First-principles data

Crystal & Space group & System & Method & Remark & CQ(⁶⁷Zn) [MHz] & net unpaired spin inside the atomic Voronoi polyhedron [electrons] \\
\hline
InGaZnO4 (IGZO) & P2/m, #10 & S_O center, Ga and Zn ordered in rows, charge +1, spin 1/2, on the O site with 2 Ga and 2 Zn at a mean 2.03 Å, about Cs symmetry, nucleus: Zn with 4 O at 1.91 to 2.02 Å and 1 S at 2.46 Å, 2.46 Å from the atom with the most spin & PBEsol on HSE06 geometries & this charge is never the stable one & -6.52 & 0.057 \\
wurtzite zinc oxide & - & Cu_Zn center, charge 0, spin 1/2, about Cs symmetry, nucleus: Zn with 4 O at 1.96 to 1.99 Å, 3.17 Å from the atom with the most spin & r2SCAN on HSE06 geometries & its structure isn't quite that of the measured centre & -4.28 & 0.003 \\